Calculated properties

Crystal & Space group & System & Functional & Remark & Result \\
\hline
ordered Na$_{0.5}$Li$_{0.5}$Te & P6$_{3}$/mmc & (0001)-plane biaxial strain: +0.75% & MACE-MPA-0 (machine-learned potential) & - & energy difference ΔE with respect to the unstrained lattice 0.575 meV per atom; direction-averaged in-plane stress σ$_{ip}$ (positive for tension) 0.424 GPa \\
AsF$_{5}$ & I4/m & (001)-plane biaxial strain: +0.8% & r2SCAN+D4 & - & energy difference ΔE with respect to the unstrained lattice 0.123 meV per atom; direction-averaged in-plane stress σ$_{ip}$ (positive for tension) 0.190 GPa \\
ordered Ga$_{0.5}$Al$_{0.5}$ & R$\bar{3}$m & -3% (0001) biaxial strain, out-of-plane dimension fixed & rSCAN & doubtful: the k-mesh, or the interpolation on it, may be too coarse & energy difference ΔE with respect to the unstrained lattice 17.63 meV per atom; direction-averaged in-plane stress σ$_{ip}$ (positive for tension) -5.594 GPa \\
ordered Ba$_{0.5}$Sr$_{0.5}$F$_{2}$ & Pmn2$_{1}$ & +3.6% [010]/[100] shear strain & PET-OMat-S (machine-learned potential) & - & energy difference ΔE with respect to the unstrained lattice 1.787 meV per atom; tangential stress 0.916 GPa \\
Ti$_{3}$IrSi$_{4}$ & Pm & uniaxial ε_[001] = -3%, ε$_{⊥}$ = 0 & PET-OMat-S (machine-learned potential) & - & energy difference ΔE with respect to the unstrained lattice 8.309 meV per atom; stress along the uniaxial loading direction (positive for tension) -6.379 GPa \\
LiLaPbP2 & Pmmm & +1.5% uniaxial strain along [100] & PET-MAD-S 1.6 (machine-learned potential) & - & energy difference ΔE with respect to the unstrained lattice 1.487 meV per atom; stress along the uniaxial loading direction (positive for tension) 1.397 GPa \\
CuSbPCl & P3m1 & (0001)-plane biaxial strain: -0.75% & LDA & - & energy difference ΔE with respect to the unstrained lattice 0.748 meV per atom; direction-averaged in-plane stress σ$_{ip}$ (positive for tension) -0.751 GPa \\
TiSiO$_{4}$ & P2 & (001)-plane biaxial strain: +3.6% & GGA-PBE & - & energy difference ΔE with respect to the unstrained lattice 11.70 meV per atom; direction-averaged in-plane stress σ$_{ip}$ (positive for tension) 3.798 GPa \\
ilmenite-type MnGeO$_{3}$ & - & -1% uniaxial deformation along [0001] & PET-OMat-S (machine-learned potential) & - & energy difference ΔE with respect to the unstrained lattice 0.675 meV per atom; stress along the uniaxial loading direction (positive for tension) -1.965 GPa \\
Sn$_{2}$Pb$_{3}$Si$_{3}$ & R3m & (0001)-plane biaxial strain: -2% & PET-MAD-S 1.6 (machine-learned potential) & - & energy difference ΔE with respect to the unstrained lattice 7.037 meV per atom; direction-averaged in-plane stress σ$_{ip}$ (positive for tension) -1.855 GPa \\
wurtzite AlSb & P63mc & +0.5% biaxial strain in the (11-20) plane & SevenNet-l3i5 (machine-learned potential) & - & energy difference ΔE with respect to the unstrained lattice 0.360 meV per atom; direction-averaged in-plane stress σ$_{ip}$ (positive for tension) 0.372 GPa \\
Zn$_{6}$SeS$_{2}$Te$_{3}$ & P31m & (0001)-plane biaxial strain: +1.6% & Stillinger-Weber (force field) & - & energy difference ΔE with respect to the unstrained lattice 6.539 meV per atom; direction-averaged in-plane stress σ$_{ip}$ (positive for tension) 2.579 GPa \\